RaGeO3 (P63/mmc, hexagonal) by HSE06 => theoretical energy gap 5.17 eV
Ti5B4C3 (R-3m) by r²SCAN => plasma energy ħω_p (r2SCAN) 3.29 eV, r2SCAN resistivity of a square wire of width 8 nm at 300 K 32.9 uOhm cm, phonon-limited resistivity at 77 K from the Ziman formula (r2SCAN) 0.32 uOhm cm, electron transport lifetime τ_tr at 300 K (Drude model, r2SCAN) 40.3 fs, r2SCAN phonon-limited TCR at 300 K 0.550 % per K, r2SCAN electrical resistivity anisotropy ratio (max/min) 1.18
Bi2Ti2O7 (P32, trigonal) by r2SCANh => V/N 12.9 A^3/atom
Tl3BiF6 (P21/c, monoclinic), wavelength: 193 by HSE06 with independent particles, at long wavelengths => long-wavelength refractive index (HSE06-IPA) 1.81, long-wavelength birefringence in the independent-particle approximation with HSE06 bands 0.021
Ba2AlPaO6 (Fm-3m) by r²SCAN => ΔH_f -3.48 eV/atom
LiNiGa2 (Fm-3m, cubic) by r²SCAN => density 6.84 g/cm³, energy relative to competing phases 17 meV/atom, cohesive energy 3.36 eV/atom, DOS at the Fermi level 0.23 per eV per atom
ScHfZrN3 (P3m1, trigonal), spin-orbit: if heavy by Ziman's formula (on r2SCAN's electron-phonon coupling, with PBEsol's spin-orbit correction) => r2SCAN phonon-limited temperature coefficient of resistivity α at 300 K with any correction for spin-orbit coupling 0.441 % per K
BaMgZnP2 (P3m1) by r2SCAN+rVV10 => ΔH_f -0.96 eV/atom